Compound & Symmetry & Case & Theory & Remark & Result & lab value \\
\hline
KCd$_2$As$_2$ (potassium cadmium arsenide) & P$\bar{3}$m1, trigonal & - & r2SCAN meta-GGA & - & total magnetic moment per atom 0.00 μB per atom & - \\
Hg$_2$Zr$_3$Te$_8$ (mercury zirconium telluride) & R$\bar{3}$m, rhombohedral & (0001) surface & r2SCAN+rVV10 & - & ionization potential (IP) 5.26 eV & - \\
Tl$_2$Ta$_2$O$_7$ (thallium tantalum oxide) & Fd$\bar{3}$m, cubic & (110) surface & r2SCAN meta-GGA & - & surface formation energy 0.92 J/m2 & - \\
Ba$_4$CuGaSi$_2$ (barium copper gallium silicide) & Cm, monoclinic & - & r2SCAN meta-GGA & - & theoretical band gap 0.00 eV & - \\
Hf2CS MAX phase & P63/mmc & - & r2SCAN meta-GGA & - & V/N 14.8 Å³ per atom & - \\
MoS2 with 20% WS2, doped with 10^20.26 cm⁻³ Nb, grown at 1100 °C with anion share 0.9 & - & - & HSE06 defect energies in mass action & - & log₁₀(p/cm⁻³) 19.46; log10 concentration at the solubility limit (at./cm³) 20.69; dopant supersaturation -0.431 eV & - \\
GaN: GaN with 1 Mg and 1 Zn added, and 2 Ga and 1 N removed, structure 791cac & - & - & our DFT code (PBEsol) & - & total energy change from the initial state -0.94 eV & - \\
Ge4 O14 Pb3 Sn1 Zn1 & C2, monoclinic & - & r2SCAN meta-GGA & - & theoretical minimum direct energy gap 3.05 eV & - \\
Zr$_2$BeAs$_2$ (zirconium beryllium arsenide) & P$\bar{6}$m2, hexagonal & - & DFT (PBE) & - & total magnetic moment per atom 0.00 μB per atom & - \\
Ba3Al2SiO8 & P3m1 & - & r2SCAN meta-GGA & - & crystal density 5.33 g cm⁻³; decomposition energy (negative if stable) 117 meV/atom; cohesive energy 6.08 eV/atom & - \\
CsBaNi$_4$As$_4$ (cesium barium nickel arsenide) & P4/mmm, tetragonal & - & DFT (PBE) & - & V/N 21.9 Å³ per atom & - \\
O6 Si2 Sn1 & C2, monoclinic & - & r2SCAN meta-GGA & - & E$_f$ -2.49 eV/atom & - \\
ordered CsI$_{0.5}$Br$_{0.5}$ & Fm$\bar{3}$m, cubic & Ba atom occupying a Cs lattice site & HSE06 hybrid DFT & - & defect acceptor charge transition level (CTL) relative to E$_V$ from the HSE06 hybrid functional 5.34 eV & - \\
intermetallic BaLaPr$_2$Ni$_4$ & P2$_1$/m, monoclinic & non-spin-polarized & r2SCAN meta-GGA & - & crystal density 6.75 g cm⁻³; Fermi-level density of states 0.713 per eV per atom & - \\
LaRhGe (lanthanum rhodium germanide) & P4/nmm, tetragonal & - & r2SCAN meta-GGA & - & V/N 22.0 Å³ per atom & - \\
NpO3 & I4/mcm & - & r2SCAN meta-GGA & - & total magnetic moment per atom 0.00 μB per atom & - \\
Cl3 Mg3 P1 & Pm$\bar{3}$m, cubic & - & r2SCAN+rVV10 & - & theoretical band gap 2.94 eV & - \\
SnO$_2$ with a GeO$_2$ content of 15% and nitrogen doping of 10^15.4 cm⁻³, for a growth temperature of 600 °C and an anion share of 1 & - & - & our DFT code (r2SCAN) & an upper limit & log10 concentration at the solubility limit (at./cm³) 10.00 & - \\
intermetallic Li$_2$PdBi & F$\bar{4}$3m, cubic & - & r2SCAN+rVV10 & - & V/N 17.1 Å³ per atom & - \\
S-containing Σ = 5 (210) CSL boundary in Cu & - & - & VASP (PBEsol) & - & W$_{sep}$ 2.29 J/m2; ΔE$_{seg}$ -1.26 eV per solute; energy of segregation of the least tightly bound solute -1.26 eV; expansion normal to the grain boundary 0.744 Å & - \\
intermetallic Hf$_2$Ag & I4/mmm, tetragonal & - & r2SCAN+rVV10 & - & V/N 20.2 Å³ per atom & - \\
As1 Ge2 Th2 & I4/mmm, tetragonal & - & r2SCAN+rVV10 & - & E$_f$ -0.90 eV/atom & - \\
PbHgF4 & Fddd & element: F, temperature: 800, vacancies: 0 & PET-MAD corrected by r2SCAN, by classical dynamics & - & log10 tracer self-diffusion coefficient of fluorine at 800 K with no defects introduced (DFT-corrected force-field MD, value or upper bound) -4.74 cm²/s; log F-ion conductivity (or upper bound) of the defect-free crystal at 800 K 0.55 log₁₀ of S/cm; F diffusion activation energy E$_a$ (pristine crystal, MD with a DFT-corrected MLIP) 0.25 eV & - \\
orthorhombic SrZrO$_3$ & Pnma, orthorhombic & - & r2SCAN+rVV10 & - & crystal density 5.47 g cm⁻³; decomposition energy (negative if stable) 117 meV/atom; cohesive energy 6.83 eV/atom & density = 5.45 g/cm³ \\